When FeNi3(111) deposited on Mg2Sn(111) is calculated with r2SCAN+rVV10, the minimum distance across the interface d_min is 2.54 Å and the interface dipole Δ is 2.25 eV.
When a ScSi contact on Cd2SeTe(110) is calculated with r2SCAN, the interface energy is -0.52 J/m2.
When a film of BaGeF6(11-20) on CaB2O4(101) is calculated with r2SCAN+rVV10 with HSE06 band edges, the valence band offset of the film with respect to the substrate is -2.83 eV and the conduction band offset of the film with respect to the substrate is -1.49 eV.
When a film of MgF2(100) on InI(010) is calculated with r2SCAN+rVV10 with HSE06 band edges, the valence band offset of the film with respect to the substrate is -7.43 eV and the conduction band offset of the film with respect to the substrate is 0.78 eV.
When a film of ZnTe(100) on Rh2S3(100) is calculated with r2SCAN+rVV10 with HSE06 band edges, the valence band offset of the film with respect to the substrate is 0.01 eV and the conduction band offset of the film with respect to the substrate is 0.90 eV.
We ran r2SCAN+rVV10 on MgO(100) deposited on TiC(100) (remark: this method missed its lab check) and found that its out-of-plane ε∞ of the film is 3.02.
We ran r2SCAN+rVV10 on the RhTe2/1L-HfS2 junction and found that its unrelaxed work of adhesion is 0.268 J/m2, its out-of-plane spacing between the 2D layer and the electrode is 3.357 Å, its contact work function is 5.181 eV and its vacuum level (VL) shift due to the added sheet is 0.041 eV.
When a TiNi contact on ZnS(110) is calculated with r2SCAN with HSE06 band edges (remark: this method failed its lab check), the n-SBH is 1.08 eV and the p-SBH is 2.28 eV.
We ran r2SCAN+rVV10 on Pt(001)/SnO2-ended BaSnO3(001) (cubic perovskite structure) (remark: this method failed a lab check: a work of adhesion's change between two substrates) and found that its interfacial work of separation is 1.97 J/m2, its adhesion energy Wad (capped at twice the metal's surface energy) is 1.97 J/m2 and its contact angle is 102 degrees.
We ran r2SCAN+rVV10 on AlF3(10-14) deposited on Al(110) (remark: this method missed its lab check) and found that its static dielectric constant κ of the film's parent bulk crystal perpendicular to the interface is 4.94 and its electronic contribution to the film material's bulk dielectric constant along the normal is 1.98.
When MoB2(10-14) deposited on KLaO2(10-14) is calculated with r2SCAN+rVV10 with HSE06 band edges (remark: this method failed a lab check: a barrier's change between two metals on one substrate), the n-SBH is 1.93 eV and the p-SBH is 3.20 eV.
When a film of AlInAs2(112) [zincblende (110)] on Bi12GeO20(110) is calculated with r2SCAN+rVV10 with HSE06 band edges, the valence band offset of the film with respect to the substrate is 2.20 eV.